Simulation summary

dimerized silicon (100)-(2×1) whose dimers each carry one hydrogen atom and one OH group, the latter always on the same side of the row, reaction O-H* + O-AlMe(OiPr)* → (O)2Al(OiPr)* + CH4 (later ligand exchange; following O-H* + AlMe2(OiPr) → O-AlMe(OiPr)* + CH4; the grafted Al is bonded to one O and one OH of the surface), calculated in a cell of 1.18 square nanometers by r2SCAN+rVV10 → change in the cell's outward dipole (after the step, with any gaseous product gone, from the surface before the step) 0.39 e Å
β-Si3N4(0001) slab with 6.0 NH2 and 6.0 NH surface sites per nm², reaction N-GaMe2* + N2H4 → N-GaMe(NHNH2)* + CH4 (co-reactant's ligand exchange; following N-H* + GaMe3 → N-GaMe2* + CH4; the grafted Ga is bonded to one N and one NH2 of the surface), calculated in a cell of 1.50 square nanometers by r2SCAN+rVV10 → change in the cell's outward dipole (after the step, with any gaseous product gone, from the surface before the step) 0.31 e Å
α-cristobalite SiO2(101) at a single-silanol coverage of 4.9 groups/nm², etch step (*O)SiF3 + HCl(g) + NH3(g) → *OH + NH3(g) + SiClF3(g) (HCl breaking the last Si-O back bond, with NH3 as the proton's relay; once the site has reacted with 2 HF), computational cell spanning 1.63 nm² in the surface plane by r2SCAN+rVV10 → change in the cell's outward dipole (after the step, with any gaseous product gone, from the surface before the step) 0.21 e Å